Computed values

According to HISS, the point defect W(Ta) in TaZr3Si2 [No. 42] (substituted fraction x = 1/6) has a density of states within about 0.4 eV of the Fermi level of 0.347 states/eV per atom.

According to HSE06, the (100) surface of Ta3Mo [Pmma] (11.5 Å film) has a work function of 4.9 eV.

At the HISS level, the Al3GaP3As(11-20) surface [No. 156] (3.9 Å thin film) shows a theoretical smallest direct gap of 3.324 eV.

According to HSE06, the point defect Cd(Ti) (3-fold site) in 413 MAX phase AlTi4N3 (doped with 3.12% cadmium) has a theoretical gap between filled and empty levels of 0.000 eV.

According to PBEsol, the point defect Zn(V) in A15 CoV3 (substituted fraction x = 1/24) has a density of states within about 0.4 eV of the Fermi level of 0.982 states/eV per atom.

According to r2SCAN, Bi2Ba5O2 [No. 12] has an electron effective mass of 0.75 electron masses.

According to r2SCAN, a neutral Li interstitial in YGe2TaO8 [I-4] (24-atom cell, from the pure elements) has a formation energy of 0.3 eV.

At the r2SCAN level, the point defect Zn(Mn) in Mn2Na3SbO6 [No. 12] (substituted fraction x = 1/6) shows a substitution energy of 0.7 eV.

According to PET-MAD-S 1.6 (machine-learned potential), Ti4Hf4C5 [No. 160] has an elastic constant C44 of 105.8 GPa and a Poisson's ratio (Hill average) of 0.178.

According to r2SCAN, the Zr2N2O(001) surface [No. 12] (13.4 Å thin film) has a mean distance to the nearest neighbour of 2.087 Å, a distance between the film's outermost nuclei of 13.05 Å and a shortest distance between two atoms of 1.914 Å.

According to HSE06, the ZrIn2F6(010) surface [No. 12] (3.9 Å thin film) has a mean distance to the nearest neighbour of 2.148 Å, a distance between the film's outermost nuclei of 2.650 Å and a shortest distance between two atoms of 2.005 Å.

According to r2SCAN+rVV10, the CrAgTe2(11-20) surface [No. 166] (7.9 Å thin film) has a largest spin moment on one atom of 3.494 μB.

At the r2SCAN level, the point defect P(Te) in VCu3Se2Te2 [No. 35] (substituted fraction x = 1/8) shows a theoretical widest gap near the Fermi level of 0.614 eV and a theoretical gap between filled and empty levels of 0.000 eV.

At the WC level, the AuKSe(010) surface [No. 63] (16.3 Å thin film) shows an electron affinity of 2.5 eV.

According to r2SCAN, the point defect Sb(As) in BiSr5As2 [No. 69] (substituted fraction x = 1/8) has a density of states within about 0.4 eV of the Fermi level of 0.291 states/eV per atom.

At the optB88-vdW level, MoIr3 [P63/mmc] (remark: doubtful: it includes the strain energy of another functional's geometry) shows a formation energy of -0.3 eV per atom.

At the GLLB-SC level, Zn3STeSe [No. 9] shows a hole mass (harmonic mean over directions) of 0.327 m_e.

At the HSEsol level, the point defect Au(Ni) in Ga4NiPd3 [No. 146] (substituted fraction x = 1/4) shows a density of states within about 0.4 eV of the Fermi level of 0.208 states/eV per atom.

At the HISS level, AlInPd2 [No. 123] shows a theoretical band gap of 0.0 eV.

According to optB88-vdW, the (11-20) surface of Sr2CN2F2 [P-3m1] (4.0 Å film) has an ionization energy of 4.8 eV.

At the MACE-MPA-0 (machine-learned potential) level, the Sn2Sc6O(111) surface [No. 225] (15.3 Å thin film) shows a surface energy of 1.1 J/m².

According to PBEsol, K2MgZrSeS3 [Pm] has a transverse speed of sound in a polycrystal of 2.924 km/s and an elastic Debye temperature of 338.6 K.

According to r2SCAN, SnGe2Te6 [No. 15] has an electron effective mass of 0.51 electron masses.

At the HSE06 level, the (001) surface of AuIn [Cmcm] (6.4 Å film) shows a theoretical band gap of 0.0 eV. As measured, bulk AuIn (phase not stated) has a band gap of 0 eV (a metal, no gap).